DFT results

formula  case  theory  remark  result
F-terminated amorphous HfO2 (6.7 F nm⁻²)  Mo(CO)6 adsorbed, A = 1.19 nm² per cell  transition-state theory on ωB97M-V//r2SCAN+rVV10  not checked against measurements; includes a rearrangement of the surface; one patch of a glass that a learned potential made; the slab has a lower form  Arrhenius Ea for molecular desorption at 250 °C 0.84 eV; log10 of the molecular desorption rate constant in s⁻¹ at 150 °C 7.5; log10 of the molecular desorption rate constant in s⁻¹ at 250 °C 9.5; log10 of the molecular desorption rate constant in s⁻¹ at 350 °C 10.8; log10 of the molecular desorption rate constant in s⁻¹ at 450 °C 11.7
bare TiN(100)  Mo(CO)6 adsorbed on a full inhibitor layer of 2,2,6,6-tetramethyl-3,5-heptanedione (enol) (bound by Hthd → C11H19O2* + ½ H2; 1.7 per nm²), 1.78 nm² cell  transition-state theory on r2SCAN+rVV10  not checked against measurements; its electronic state is in doubt; with estimated vibrations  Arrhenius Ea for molecular desorption at 250 °C 0.39 eV; log10 of the prefactor of molecular desorption in s⁻¹ at 250 °C 16.4; log10 of the molecular desorption rate constant in s⁻¹ at 150 °C 11.7; log10 of the molecular desorption rate constant in s⁻¹ at 250 °C 12.7
clean tungsten (110) surface  TaCl5 adsorbed on a full inhibitor layer of butanethiol (bound by BuSH → C4H9S* + ½ H2; 6.1 per nm²), less one molecule per cell,, A = 1.48 nm² per cell  transition-state theory on r2SCAN+rVV10  not checked against measurements; it binds more strongly between the inhibitors; rates may be too high at low temperature; the adsorbed precursor is ionized, so this holds only at about one per cell; the reference layer relaxed to a lower form; with estimated vibrations  Arrhenius Ea for molecular desorption at 400 °C 0.86 eV; log10 of the prefactor of molecular desorption in s⁻¹ at 400 °C 16.7; log10 of the molecular desorption rate constant in s⁻¹ at 250 °C 8.4; log10 of the molecular desorption rate constant in s⁻¹ at 400 °C 10.3; log10 of the molecular desorption rate constant in s⁻¹ at 550 °C 11.4
clean ruthenium (0001) surface  (cyclopentadienyl)tris(dimethylamido)hafnium adsorbed on a full inhibitor layer of butyl(dimethylamino)dimethylsilane (bound by SiMe2(nBu)(NMe2) → SiC8H20N* + ½ H2; 1.9 per nm²), A = 1.57 nm² per cell  transition-state theory on optB88-vdW//r2SCAN+rVV10  not checked against measurements; with estimated vibrations  Arrhenius Ea for molecular desorption at 250 °C 0.92 eV; log10 of the molecular desorption rate constant in s⁻¹ at 150 °C 8.2; log10 of the molecular desorption rate constant in s⁻¹ at 250 °C 10.3; log10 of the molecular desorption rate constant in s⁻¹ at 350 °C 11.7
clean copper (111) surface  bis(hexafluoroacetylacetonato)copper adsorbed on a full inhibitor layer of butanethiol (bound by BuSH → C4H9S* + ½ H2; 6.1 per nm²), A = 1.48 nm² per cell  transition-state theory on r2SCAN+rVV10  not checked against measurements; with estimated vibrations  Arrhenius Ea for molecular desorption at 250 °C 0.93 eV; log10 of the prefactor of molecular desorption in s⁻¹ at 250 °C 18.8; log10 of the molecular desorption rate constant in s⁻¹ at 150 °C 7.7; log10 of the molecular desorption rate constant in s⁻¹ at 250 °C 9.8; log10 of the molecular desorption rate constant in s⁻¹ at 350 °C 11.2
a-SiO2 slab with 4.1 surface OH per nm²  bis(N,N'-diisopropylacetamidinato)manganese adsorbed on a full inhibitor layer of (dimethylamino)trimethylsilane (bound by SiMe3(NMe2) + H* → SiC3H9* + C2H7N; 2.8 per nm²), less one molecule per cell,, A = 1.45 nm² per cell  transition-state theory on optB88-vdW//r2SCAN+rVV10  not checked against measurements; crowded by its periodic images; one patch of a glass that a learned potential made; the slab has a lower form; with estimated vibrations  Arrhenius Ea for molecular desorption at 250 °C 1.21 eV; log10 of the molecular desorption rate constant in s⁻¹ at 150 °C 5.6; log10 of the molecular desorption rate constant in s⁻¹ at 250 °C 8.3; log10 of the molecular desorption rate constant in s⁻¹ at 350 °C 10.2